Compound & System & Theory & Remark & Al 2p3/2 XPS binding energy referred to the vacuum level of the surface before adsorption and calibrated to a single measured peak [eV] \\
\hline
amorphous Al$_2$O$_3$ surface with OH at an areal density of 7.2 nm⁻² & surface Al atom (bonded to 4 O, and to Cl of the adsorbate; 1.5 Å below the adsorbate-free surface's top heavy atom) beside reacted SiHCl3 (split into Cl2H2OSi (with OH from the slab, with no bond to the surface) and Cl (on Al)), areal coverage of 0.90 per square nanometer & HSE06 ΔSCF on r2SCAN+rVV10 geometries & its lab check passed, but had no case like this; one small patch, and a learned potential made the glass; the surface is metastable, as it has a lower form; its calibration, in a metal, may not carry over; other products may be lower & 79.26 \\